Compound  Symmetry  Case  Method  Remark  Result
(10-10)-oriented CSi<sub>2</sub> surface  P-3m1, No. 164  8.3 Å slab  rev-vdW-DF2  -  density of states within about 0.2 eV of the Fermi level 0.252 states/eV per atom
NbTaN  P31m, No. 157  neutral Ta vacancy, 27-atom supercell, elemental reference states  DFT (r2SCAN)  -  formation energy 2.7 eV
Li4NiHg2Sn  R3m  Co substituting for Ni, 1 in 4  PET-OMat-S (machine-learned potential)  -  substitution energy 0.7 eV
C15 HfZn2  Fd-3m  Ta substituting for Hf, 25% Ta  DFT (r2SCAN)  doubtful  density of states within about 0.4 eV of the Fermi level 0.774 states/eV per atom